[rev-vdW-DF2] clean Ag(111) single-crystal surface, ordered monolayer of the amine C8H19N (R-NH2 → RNH2*, R = octyl), 1-molecule cell, 4.63 molecules/nm²: number of gauche bonds in the tails = 0 per cell, mean number of bonds to the surface = 1 per molecule, bond length from the molecule's N to the surface's Ag = 2.52 Å
[rev-vdW-DF2] uncovered (0001) surface of the hexagonal phase of La2O3, ordered monolayer of the alcohol C10H5F17O (R-OH → RO* + H*, R = 1H,1H,2H,2H-perfluorodecyl, H* on a surface anion), 1-molecule cell, 2.49 molecules/nm² (remark: includes a rearrangement of the surface): number of gauche bonds in the tails = 1 per cell, mean number of bonds to the surface = 5 per molecule, mean bond length from the molecule's O to the surface's La = 2.76 Å, mean bond length from the molecule's F to the surface's La = 3.09 Å
[rev-vdW-DF2] clean Co(0001) single-crystal surface, ordered monolayer of the phosphonic acid C12H24F3O3P (R-PO(OH)2 → RPO3H* + ½ H2, R = 12,12,12-trifluorododecyl), 1-molecule cell, 3.81 molecules/nm²: number of gauche bonds in the tails = 0 per cell, mean number of bonds to the surface = 3 per molecule, mean bond length from the molecule's O to the surface's Co = 2.12 Å
[rev-vdW-DF2] bare Pt(111), ordered monolayer of the alkyne C10H18 (R-C≡CH → RCC* + ½ H2, R = octyl), 3.75 molecules per nm², 1 per cell: number of gauche bonds in the tails = 0 per cell, mean number of bonds to the surface = 4 per molecule, mean bond length from the molecule's C to the surface's Pt = 2.08 Å